polar orthorhombic (Pca2_1) ZrO2, Al on 6.25% of cation sites, Ge on 3.12% of cation sites, compensating O vacancies on 1.56% of O sites, fully relaxed, single Zr29Al2GeO63 SQS / LDA (remark: not checked against measurements; the polar phase is strongly distorted) / bulk modulus (Voigt–Reuss–Hill average) 211 GPa / modulus of rigidity (Hill average) 79 GPa